Within HSE06, a neutral Ti-on-Si antisite defect (TiSi) (next to 1 Ni, 3 Si and 3 Ti) in Ti2CoNi2Si10 (#166) (45-atom supercell, elemental reference states) (remark: doubtful: it includes the strain energy of another functional's geometry) is found to have a formation enthalpy of 1.12 eV. Within r2SCAN, a neutral Ta vacancy (VTa) in TaAl (#194) (periodic cell with 36 atoms) is found to have a mean outward displacement of first-shell atoms from the defect site of -0.019 Å and a largest displacement magnitude among host-lattice atoms of 0.037 Å. TaPd(110) (#123) (film 11.8 angstroms in thickness) was studied in HSE06, where its computed energy band gap equals 0.00 eV. Within BEEF-vdW, a (001)-oriented slab of Ti5O2 (thickness ~8 Å, Hf replacing the outermost Ti atoms) is found to have a work function φ of 3.25 eV. Within PBEsol, Ru2Pt2NiAl5(110) (#123) (film 6.4 angstroms in thickness) is found to have a computed energy band gap of 0.00 eV. A neutral interstitial Cu atom (Cu_i) in YSO (#64) (periodic cell with 36 atoms) was studied in PBEsol0 (remark: doubtful), where its total spin moment per cell equals 0.000 μB and its highest spin magnetic moment among all atomic sites equals 0.000 μB. Within HSE06+D3, a 2D form of scandium thiophosphate (#2) (2L) (remark: doubtful: the result may have an error that comes from the set-up or the analysis) is found to have an electron effective mass m* of 1.01 m0. An Al-on-B substitution (AlB) (site 3 of 4) in FeCo2NiB4 (#6) (on 1 of 16 sublattice sites) was studied in OFR2 (remark: doubtful: it includes the strain energy of another functional's geometry), where its ΔE_sub equals 2.16 eV. Within r2SCAN, the (110) surface of NbMo3 (Fm-3m) (4.5 Å film) is found to have a work function φ of 4.33 eV. An Al-on-In substitution (AlIn) (site 1 of 7) in In7GaSe5S3 (#156) (dopant: Al, 14.3%) was studied in r2SCAN+D3(BJ), where its unit-cell parameter a equals 3.882 Å, its c lattice constant equals 33.17 Å, its ⟨d⟩ from the doped site to its 4 NNs equals 2.469 Å and its volumetric strain based on volume per atom equals -2.569 %. SnSi3 (#1) was studied in PBEsol, where its computed energy band gap equals 0.48 eV. BaRh2In(10-10) (#194) (film 8.0 angstroms in thickness) was studied in r2SCAN, where its work function φ equals 2.96 eV.